Calculations on a free-standing (110) slab of polar orthorhombic (Pca21) Hf₀.₅Zr₀.₅O₂ with 8 cation layers (P along c, Hf and Zr ordered on alternate planes, 1 NH substituted for as many O per 37 Å² on each face) with r²SCAN+rVV10 (remark: not checked against measurements) yield an average nearest-neighbour bond length in cation plane 1 counted inwards from the surface (mean of upper and lower faces) of 2.084 Å, an average nearest-neighbour bond length in cation plane 2 counted inwards from the surface (mean of upper and lower faces) of 2.133 Å, an average nearest-neighbour bond length in cation plane 3 counted inwards from the surface (mean of upper and lower faces) of 2.137 Å and an average nearest-neighbour bond length in cation plane 4 counted inwards from the surface (mean of upper and lower faces) of 2.139 Å.

Calculations on a free-standing (100) film of 6 cation layers cut from monoclinic (P21/c) ZrO2 (with 1 × (O replaced by NH) on each face per 28 Å² cell) with r²SCAN+rVV10 (remark: not checked against measurements) yield an average nearest-neighbour bond length in cation plane 1 counted inwards from the surface (mean of upper and lower faces) of 2.105 Å, an average nearest-neighbour bond length in cation plane 2 counted inwards from the surface (mean of upper and lower faces) of 2.150 Å and an average nearest-neighbour bond length in cation plane 3 counted inwards from the surface (mean of upper and lower faces) of 2.144 Å.

Calculations on an M-phase (P21/c) HfO₂ (1̄11) film with 6 layers of metal ions and vacuum on both sides (surface cell: 2 × 1, adsorbates: none) with r²SCAN+rVV10 (remark: not checked against measurements) yield an average nearest-neighbour bond length in cation plane 1 counted inwards from the surface (mean of upper and lower faces) of 2.106 Å, an average nearest-neighbour bond length in cation plane 2 counted inwards from the surface (mean of upper and lower faces) of 2.125 Å and an average nearest-neighbour bond length in cation plane 3 counted inwards from the surface (mean of upper and lower faces) of 2.124 Å.

Calculations on a free-standing (001) film of 10 cation layers cut from rutile (P42/mnm) TiO2 (at -2% biaxial strain, bare) with r²SCAN+rVV10 (remark: not checked against measurements) yield a layer-averaged bond length for cation layer 1 (layer 1 at the face with the higher vacuum level) of 1.813 Å, a layer-averaged bond length for cation layer 2 (layer 1 at the face with the higher vacuum level) of 1.911 Å, a layer-averaged bond length for cation layer 3 (layer 1 at the face with the higher vacuum level) of 1.910 Å, a layer-averaged bond length for cation layer 4 (layer 1 at the face with the higher vacuum level) of 1.926 Å, a layer-averaged bond length for cation layer 5 (layer 1 at the face with the higher vacuum level) of 1.925 Å and a layer-averaged bond length for cation layer 6 (layer 1 at the face with the higher vacuum level) of 1.925 Å.